DFT results

Q: What does optB88-vdW//rev-vdW-DF2 give for β-H elimination from adsorbed CpRu(CO)2(C2H5) to CpRu(CO)2(C2H4)* + H* on Ru(0001) precovered with 5.0 C2H5/nm² (1.59 nm² of surface per periodic cell) (remark: the same calculation in rev-vdW-DF2 missed its lab check on clean surfaces' barriers; the layer rearranges into a higher form than its reference, and a lower one may exist; the search may have missed a lower arrangement of the layer; any barrier to entering the layer is left out)?
A: The transition-state energy relative to the gas-phase reactant is -0.10 eV.

Q: What does RPBE//rev-vdW-DF2 give for the reaction HCHO* → CH2* + O* on Rh(111) precovered with 1.9 acac per nm² (1.57 nm² cell, acac: acetylacetonate) (remark: any barrier to entering the layer is left out)?
A: The transition-state energy relative to the gas-phase reactant is 0.94 eV.

Task: estimate the r2SCAN+rVV10//rev-vdW-DF2 result for the reaction Ti(CH3)Cl3* → TiCl3* + CH3* on Si-terminated C54-TiSi2(111) precovered with 17.6 H per nm² (1.36 nm² of surface per periodic cell) (remark: the same calculation in rev-vdW-DF2 missed its lab check on clean surfaces' barriers; the layer has a lower arrangement that the search missed; the barrier may be far too high, as the path may not begin at the reactant's lowest pose; the surface itself rearranges; the layer rearranges into a higher form than its reference, and a lower one may exist; the search may have missed a lower arrangement of the layer; may include a further rebuilding of the surface; only an estimate, as no saddle converged).
Answer: transition-state energy relative to the gas-phase reactant 0.00 eV and difference in gas-referenced transition-state energy between the covered and clean surfaces (covered − clean) 0.93 eV

Q: What does RPBE//rev-vdW-DF2 give for the reaction Si2H6* → 2 SiH3* on Si-terminated PtSi(011) (axes b < a < c) precovered with 17.7 Pt per nm² (1.58 nm² of surface per periodic cell) (remark: only an estimate, as no saddle converged; a reactant or product has no intact minimum)?
A: The transition-state energy relative to the gas-phase reactant is 0.76 eV.

Q: What does r2SCAN+rVV10//rev-vdW-DF2 give for the reaction Ni(Me-amd)2* → Ni(Me-amd)* + Me-amd* on Ni/Si-terminated NiSi(111) precovered with 7.8 Ni per nm² (1.54 nm² cell, Me-amd: N,N'-dimethylacetamidinate) (remark: the same calculation in rev-vdW-DF2 missed its lab check on clean surfaces' barriers; the saddle has no imaginary mode on a rigid slab)?
A: The transition-state energy relative to the gas-phase reactant is -4.51 eV and the difference in gas-referenced transition-state energy between the covered and clean surfaces (covered − clean) is 0.58 eV.

Q: What does optB88-vdW//rev-vdW-DF2 give for the dissociation of adsorbed HCOOH to adsorbed HCO and OH on the Ir(111) surface with PF3 preadsorbed at a coverage of 2.9 nm⁻² (1.03 nm² of surface per periodic cell) (remark: the same calculation in rev-vdW-DF2 missed its lab check on clean surfaces' barriers; any barrier to entering the layer is left out)?
A: The transition-state energy relative to the gas-phase reactant is -0.37 eV.

Q: What does r2SCAN+rVV10//rev-vdW-DF2 give for the reaction MoCl4* → MoCl3* + Cl* on Mo(110) precovered with 10.7 CO per nm² (1.12 nm² cell) (remark: the same calculation in rev-vdW-DF2 missed its lab check on clean surfaces' barriers; the saddle has no imaginary mode on a rigid slab; the top lies below the separated reactants or products)?
A: The transition-state energy relative to the gas-phase reactant is -1.39 eV.

Task: estimate the rev-vdW-DF2 result for the reaction WO2Cl2* → WO2Cl* + Cl* on Si-terminated tetragonal WSi2(112) precovered with 4.8 CH3 per nm² (1.24 nm² cell) (remark: this method missed its lab check on clean surfaces' barriers; the barrier may be far too high, as the path may not begin at the reactant's lowest pose; the saddle has no imaginary mode on a rigid slab; the surface itself rearranges; the layer rearranges into a higher form than its reference, and a lower one may exist).
Answer: transition-state energy relative to the gas-phase reactant 0.06 eV and difference in gas-referenced transition-state energy between the covered and clean surfaces (covered − clean) 2.24 eV

Q: What does rev-vdW-DF2 give for the reaction Co(iPr-amd)2* → Co(CH3CH(CH3)NC(CH3)NC(CH3)CH3)(iPr-amd)* + H* on Co/Si-terminated CoSi(100) precovered with 10.2 H per nm² (1.56 nm² cell, iPr-amd: N,N'-diisopropylacetamidinate) (remark: this method missed its lab check on clean surfaces' barriers; the barrier may be far too high, as the path may not begin at the reactant's lowest pose)?
A: The transition-state energy relative to the gas-phase reactant is -1.46 eV and the difference in gas-referenced transition-state energy between the covered and clean surfaces (covered − clean) is 2.11 eV.

Task: estimate the rev-vdW-DF2 result for the reaction ScCp2Cl* → Sc(cyclo[CCHCHCHCH])CpCl* + H* on Al/Sc-terminated Al3Sc(111) precovered with 15.3 Al per nm² (2.03 nm² of surface per periodic cell) (remark: this method missed its lab check on clean surfaces' barriers; the surface itself rearranges).
Answer: transition-state energy relative to the gas-phase reactant -0.28 eV

Task: estimate the r2SCAN+rVV10//rev-vdW-DF2 result for the reaction Ni(tmeda)Cl2* → NiCl2* + tmeda* on Al/Ni-terminated NiAl(110) precovered with 6.1 Cl per nm² (1.64 nm² cell, tmeda: tetramethylethylenediamine) (remark: the same calculation in rev-vdW-DF2 missed its lab check on clean surfaces' barriers; the barrier may be too high, as the path starts above the reactants' lowest state; the search may have missed a lower arrangement of the layer; the path may rise further; any barrier to entering the layer is left out; only an estimate, as no saddle converged; may be bound too weakly, as this method favours another spin).
Answer: transition-state energy relative to the gas-phase reactant -0.96 eV

Q: What does rev-vdW-DF2 give for the reaction AlH3(N(CH3)3)* → AlH3* + N(CH3)3* on Al-terminated Al3Ta(110) precovered with 7.2 Cl per nm² (1.4 nm² of surface per periodic cell) (remark: this method missed its lab check on clean surfaces' barriers; the layer has a lower arrangement that the search missed; the surface itself rearranges; may include a further rebuilding of the surface; further bonds break past the saddle)?
A: The transition-state energy relative to the gas-phase reactant is -0.36 eV and the difference in gas-referenced transition-state energy between the covered and clean surfaces (covered − clean) is 0.67 eV.

Q: What does optB88-vdW//rev-vdW-DF2 give for the reaction SiH3N(CH3)2* → SiH2N(CH3)2* + H* on Ru/Si-terminated CsCl-type RuSi(110) precovered with 12.3 F per nm² (0.97 nm² cell) (remark: the same calculation in rev-vdW-DF2 missed its lab check on clean surfaces' barriers; the layer has a lower arrangement that the search missed; the surface itself rearranges; counts from the reactant's rearranged layer; may include a further rebuilding of the surface; any barrier to entering the layer is left out)?
A: The transition-state energy relative to the gas-phase reactant is -0.91 eV.

Task: estimate the optB88-vdW//rev-vdW-DF2 result for IrF6* dissociation to IrF5* and F* on the Al/Ir-terminated IrAl(110) surface at a preadsorbed Al coverage of 3.9 nm⁻² (1.02 nm² of surface per periodic cell) (remark: the same calculation in rev-vdW-DF2 missed its lab check on clean surfaces' barriers; only an estimate, as no saddle converged; the top lies below the separated reactants or products).
Answer: transition-state energy relative to the gas-phase reactant -8.22 eV

Task: estimate the rev-vdW-DF2 result for the reaction AlCl3* → AlCl2* + Cl* on Al-terminated γ-TiAl(110) precovered with 4.4 N(CH3)2 per nm² (1.37 nm² of surface per periodic cell) (remark: this method missed its lab check on clean surfaces' barriers; the saddle has no imaginary mode on a rigid slab; the layer rearranges into a higher form than its reference, and a lower one may exist; any barrier to entering the layer is left out).
Answer: transition-state energy relative to the gas-phase reactant -0.64 eV

Task: estimate the r2SCAN+rVV10//rev-vdW-DF2 result for TaBr5* → TaBr4* + Br* over Si-terminated TaSi2(10-12) in the presence of 3.9 N(CH3)2 per nm² (1.53 nm² of surface per periodic cell) (remark: the same calculation in rev-vdW-DF2 missed its lab check on clean surfaces' barriers; the surface itself rearranges).
Answer: transition-state energy relative to the gas-phase reactant -0.38 eV

Task: estimate the rev-vdW-DF2 result for SiCl4* dissociation into SiCl3* and Cl* on Si-terminated NbSi2(10-12) with 16.9 preadsorbed Nb atoms per nm² (1.53 nm² of surface per periodic cell) (remark: this method missed its lab check on clean surfaces' barriers; the surface itself rearranges; the layer rearranges into a lower form than its reference; the layer is metastable; only an estimate, as no saddle converged; a reactant or product has no intact minimum).
Answer: transition-state energy relative to the gas-phase reactant -0.84 eV and difference in gas-referenced transition-state energy between the covered and clean surfaces (covered − clean) -0.88 eV

Task: estimate the rev-vdW-DF2 result for the reaction MoF6* → MoF5* + F* on Si-terminated Mo3Si(110) precovered with 5.9 CH3 per nm² (1.35 nm² cell) (remark: this method missed its lab check on clean surfaces' barriers; the layer rearranges into a higher form than its reference, and a lower one may exist; any barrier to entering the layer is left out; DFT didn't follow the whole path).
Answer: transition-state energy relative to the gas-phase reactant -1.10 eV